First-principles data

Within LAK, ZrNbSe2Te2 [P2/m] is found to have an electronic density of states near the Fermi level (within about 0.4 eV) of 0.501 states/eV per atom.
Within MACE-MPA-0 (machine-learned potential), Ir8Ni3 [C2/m] is found to have a volume per atom of 13.6 Å³ per atom.